Computed values

formula  space group  system  theory  remark  result
neutral Mn atom interacting with a neutral Lu atom in vacuum  -  lowest electronic state found, relative to the separated-atom limit  scalar-relativistic Hartree-Fock  not checked against measurements  interaction energy at a separation of 0.7 Å 648.4 eV; interaction energy at a separation of 0.8 Å 365.1 eV; interaction energy at a separation of 0.9 Å 212.3 eV; interaction energy at a separation of 1 Å 129.2 eV; interaction energy at a separation of 1.1 Å 82.09 eV; interaction energy at a separation of 1.2 Å 54.26 eV
bixbyite In2O3  Ia-3  interstitial H next to interstitial O, charge 0, spin 1/2, about C1 symmetry, nucleus: In with 7 O at 2.16 to 2.39 Å and 1 H at 2.43 Å, 2.18 Å from the atom with the most spin  r2SCAN on HSE06 geometries  this charge is never the stable one  NQCC of ¹¹⁵In 95.5 MHz; site spin magnetisation (Voronoi-cell integration) -0.002 electrons
gaseous InH3(NCMe)  -  name: (acetonitrile)trihydridoindium  r2SCAN-D4//ωB97X-D3(BJ)  not checked against measurements  VIE 9.08 eV; IE_ad (cation made up of loosely associated fragments) 8.26 eV; adiabatic EA (anion relaxes to weakly associated fragments) 0.55 eV; VDE (anion optimizes to a loose complex of fragments) 1.74 eV
interstitial molecular O2 in amorphous indium gallium oxide (In:Ga = 2:1)  -  at the edge of a void, where it stays an S = 1 O2 molecule at net charge 0, neither O attached to a metal atom  HISS  a learned potential made the glass; not checked against measurements, and a related check on crystals missed; one site in one model; includes a lasting rearrangement of the glass  effective Hubbard correlation energy U of the defect 0.00 eV
sinoite (disilicon dinitride oxide)  -  (N_O–N_O) defect complex, charge 0, atom: N with 1 N at 1.57 Å and 2 Si at 1.74 Å, part of the defect  PBEsol ΔSCF on r2SCAN geometries  such values missed their lab check  ΔBE(N 1s) vs. defect-free bulk 0.54 eV
Cu(hfac)(cod) adsorbed on Cu(111)  -  cod: 1,5-cyclooctadiene, hfac: hexafluoroacetylacetonate  optB88-vdW//rev-vdW-DF2  the same calculation in rev-vdW-DF2 missed its lab check on binding energies; some starts fell apart, so it may be short-lived  ΔG_ads (harmonic approximation, 200 °C, 10 Pa) 0.05 eV; ΔG_ads (harmonic approximation, 300 °C, 10 Pa) 0.33 eV; ΔG_ads (harmonic approximation, 400 °C, 10 Pa) 0.61 eV
O2 as a molecular interstitial in an amorphous InGaZnO4 model obtained by cooling at 3 K ps⁻¹  -  net charge 0, triplet molecular O2, not bound to a metal through either O  DFT (r2SCAN)  a learned potential made the glass  distance between the two bonded oxygen atoms 1.210 angstrom; largest harmonic vibrational wavenumber with only the defect atoms free to move 1537 cm^-1; average Bader charge of those O atoms -0.06 e
ligand-exchange pathway from MoCl4 + SiH2Cl2 to MoHCl3 + SiHCl3 in the gas phase  -  -  CCSD(T)//ωB97X-D3(BJ) (ωB97X-V for some structures)  not checked against measurements; its basis overbinds saddles with such heavy atoms, so the barrier is probably too low  ΔH‡ (298 K, triplet path, vs. separated reactants) 85.7 kJ/mol
isolated slab with 8 metal-atom layers built from bulk ferroelectric Pca21 HfO2 in the (101) orientation  -  polar c axis, 3 O adsorbed as peroxide per 36 Å² cell on each surface  PBEsol on r2SCAN+rVV10 geometries  not checked against measurements; includes the effect of the field from its faces' net charge; it may have no barrier to the lower form; only metastable  surface excess energy per unit area relative to the parent crystal and gaseous O2 at 0 K, averaged over both sides 2.239 J/m2; ΔE vs. bulk m-phase (P21/c) and free O2 at 0 K 695.7 meV per cation; surface peroxide formation energy E_f per extra O atom (bare slab reference, O2 reservoir, negative if favorable) 0.204 eV
Sb in place of one Ir atom 2.2 Å below the Ir(111) surface  -  -  r2SCAN+rVV10 on rescaled rev-vdW-DF2 geometries  the same calculation in rev-vdW-DF2 missed its lab check on pure metals  substitution energy of Sb for Ir (Sb referenced to gas-phase SbH3 minus 3/2 H2, Ir to solid Ir) -0.42 eV; ΔE_seg (this site minus the equivalent site at 4.4 Å depth) -0.26 eV
gas-phase dissociation SnF(dmamp)⁺ → SnF + dmamp⁺ (rearranged)  -  dmamp: 1-dimethylamino-2-methyl-2-propoxo  ωB97M-V//ωB97X-D3(BJ)  not checked against measurements  0 K dissociation energy 0.68 eV
Si(100)-(2×1):H with one H per dimer atom  -  reaction Si-H* + PH3 → Si-PH2* + H2, surface cell area 1.18 nm², p = 10 Pa  transition-state theory on optB88-vdW//r2SCAN+rVV10  r2SCAN+rVV10 missed its lab check on sticking probabilities; with estimated vibrations  log10 of the net rate per site in s⁻¹ at 150 °C, ignoring competing reactions -21.2; log10 of the net rate per site in s⁻¹ at 250 °C, ignoring competing reactions -16.9; log10 of the net rate per site in s⁻¹ at 350 °C, ignoring competing reactions -13.9; log10 of the net rate per site in s⁻¹ at 450 °C, ignoring competing reactions -11.8
In4PbBi3  I4/mcm  r2SCAN structure  r2SCAN + Boltzmann transport with a constant mean free path  not checked against measurements; without dispersion, so weakly bound layers or chains may lie too far apart  [ρ(B) − ρ(0)]/ρ(0) (orbital, B ⊥ J, mean of three axes, Bλ = 100 T nm) 8.8 %; [ρ(B) − ρ(0)]/ρ(0) (orbital, B ⊥ J, mean of three axes, Bλ = 1000 T nm) 140 %; orbital magnetoresistance with field parallel to current (average of three axes, B times mean free path = 100 T nm) 4.4 %; orbital magnetoresistance with field parallel to current (average of three axes, B times mean free path = 1000 T nm) 50 %
gas-phase conversion of AlF3 to AlClF2 via protonolysis by HCl with release of HF  -  -  ωB97X-D3(BJ)  -  newly formed Al–Cl bond distance in product 1 2.06 angstrom; Mayer bond index for the Al-Cl bond formed in the first product 1.27; partial atomic charge (Hirshfeld) on Al in product 1 0.75 e; H–F internuclear separation for the new bond in the second-listed product 0.93 angstrom; MBO(H–F) for the new bond in the second product 0.97
ZrCuSiAs  P4/nmm  r2SCAN structure  PBEsol + Boltzmann transport with a constant mean free path  the same calculation in r2SCAN missed its lab check; a component's sign depends on the scattering that is assumed; so anisotropic that a polycrystal's value can lie far from the mean  ordinary Hall coefficient R_0 at 295 K in a weak field parallel to a (negative for electron-like carriers) -9.83 ×10⁻¹⁰ m³/C; initial slope dρ_H/dB of the ordinary Hall resistivity at 295 K for B ∥ c (negative if electron-like) -1.19 ×10⁻¹⁰ m³/C; low-field ordinary Hall constant at 295 K, averaged over field directions (positive if hole-like) -6.95 ×10⁻¹⁰ m³/C
aqueous cleavage of the Si-N bond of Si(NHSiH3)2F-NHSiH3 (a cluster model of silicon nitride) by H2O2 (keeping its O-O bond)  -  3 added explicit waters, c(etchant) = 1 mol/L, along the associative path  ωB97M-V/SMD//B3LYP-D4  this method missed its lab check; ωB97M-V's Si-N barriers are far below those from measured etch rates  Gibbs free energy barrier at 25 °C (largest rise from the reactants or any preceding minimum) 70.9 kJ/mol; log10 of the reaction rate per bond in 1/s from the Eyring equation at 25 °C with 1 M etchant 0.4; log_10 of the per-bond second-order Eyring rate constant (M⁻¹ s⁻¹) at 25 °C in the dilute limit 0.4
atomic O adsorbed on Si0.5Ge0.5(100)-(2×1), with one Cl on each dimer atom  -  0.82/nm² coverage  HSE06-D3//r2SCAN+rVV10  not checked against measurements; one random arrangement of the alloy; a bond of the surface opens  adsorption energy E_ads (negative = exothermic) -6.28 eV; adsorption energy relative to ½ O2 -3.57 eV
amorphous Al2O3 with 7.2 OH/nm²  -  reaction [C5H9O2]* + MoCl5 → Cl* + [C5H9O2]MoCl4 at a full inhibitor layer of pivalic acid (bound by tBuCOOH + OH* → C5H9O2* + H2O; 3.6 per nm²), less one molecule per cell,, surface cell area 1.11 nm², p = 10 Pa  transition-state theory on HSE06-D3(BJ)//r2SCAN+rVV10  not checked against measurements; from a constrained structure, not a true saddle; one patch of a glass that a learned potential made; the slab has a lower form; with estimated vibrations  log10 of the net rate per site in s⁻¹ at 250 °C, ignoring competing reactions -7.7; log10 of the net rate per site in s⁻¹ at 400 °C, ignoring competing reactions -6.5; log10 of the net rate per site in s⁻¹ at 550 °C, ignoring competing reactions -5.8
interstitial O in a stack of monoclinic HfO2(010) sandwiched between Mo(110) electrodes  -  1.4 angstrom from the electrode's outer atomic plane at interface no. 2, 9.4×10¹³ per square centimetre  DFT (PBEsol)  one site in one model  Bader charge transfer from defect to electrode, in electrons gained by the electrode -0.79; Bader charge on O -1.27 e
dissociative electron capture by VO(OH)3 in the gas phase giving VO(OH)2 + OH⁻  -  -  B2GP-PLYP-D3(BJ)//ωB97X-D3(BJ)  not checked against measurements  thermochemical onset at 0 K 2.63 eV
O-deficient t-Hf0.5Zr0.5O2 (P42/nmc) with 1.56% of O sites vacant and uncompensated  -  zero stress, one Hf16Zr16O63 special quasirandom structure (SQS)  DFT (PBEsol)  the same calculation in r2SCAN+rVV10 missed its lab check; functionals disagree widely  mean strain-clamped static permittivity, electronic plus ionic 65.3; lowest principal static dielectric constant at constant strain 19.0; intermediate principal static dielectric constant (strain-clamped) 87.1; largest principal static ε_r at constant strain 89.7
defect of charge +2 consisting of holes self-trapped as a peroxide in an amorphous oxide of indium, gallium and zinc in the atomic ratio 1:2:1  -  on atoms within a few Å of an O site at the top of the valence band, originally bonded to Ga at 1.92 Å, Zn at 1.92 Å, Zn at 1.95 Å, In at 2.41 Å  HISS  a learned potential made the glass; not checked against measurements, and a related check on crystals missed; a single hole may be bound too weakly; one site in one model; includes a lasting rearrangement of the glass  effective Hubbard correlation energy U of the defect -0.62 eV
amorphous In-Ga-O with In:Ga = 1:5  -  Ga atom (bonded to 5 O at 1.85 to 2.19 Å), defect-free, melt-quenched sample 1  r2SCAN with semicore states  such values missed their lab check; a learned potential made the glass  ⁷¹Ga C_Q 12.6 MHz
gas-phase reaction Ni(C2Me2)(CO)3 → Ni(CO)3 + butyne  -  C2Me2: 2-butyne, butyne: 2-butyne  a collision-limit estimate on PBE0-D3(BJ)  not checked against measurements  log10 of the upper limit to the high-pressure-limit rate constant (s⁻¹) at 200 °C 11.4; log10 of the upper limit to the high-pressure-limit rate constant (s⁻¹) at 300 °C 12.4